First-principles data

vacancy-compensated Ca-doped Pca2₁ ZrO$_2$, Ca on 9.38% of cation sites and vacancies on 4.69% of O sites, stress-free, one quasi-random Zr29Ca3O61 cell, single domain, axis 1 the long one and 3 along the polarization as counted from fluorite by r²SCAN+rVV10 (remark: not checked against measurements; the polar phase is strongly distorted; uncertain, as one strain is very soft) → piezoelectric coefficient d$_{31}$ 0.5 pm/V, piezoelectric coefficient d$_{32}$ -2.5 pm/V, piezoelectric coefficient d$_{15}$ 0.9 pm/V, piezoelectric coefficient d$_{24}$ 12.8 pm/V